Simulation summary

At the r²SCAN+rVV10 with HSE06 band edges level, Im-3m Nb(110) on Pnnm OsP2(101), fit 2 (remark: this method failed a lab check: a barrier's change between two metals on one substrate) shows an n-type barrier height of 0.605 eV and a p-type barrier height of 0.771 eV.
According to r²SCAN+rVV10 with HSE06 band edges, rhombohedral BaTiO3(11-20) with a Mo3Ga(110) overlayer (remark: this method failed a lab check: a barrier's change between two metals on one substrate) has an n-type barrier height of 0.226 eV and a p-type barrier height of 3.44 eV.